{"formula": "C5H9NO2 molecule in water", "case": "singlet, protonated at amine N; ligand, in any protonation state: L-prolinate", "xc": "B3LYP-D4/C-PCM with 12 explicit outer waters", "average hydrogen-bond number ⟨NHB⟩ (donor: solute, acceptor: outer waters)": 1, "mean number of hydrogen bonds donated to the solute by outer-shell water molecules": 4}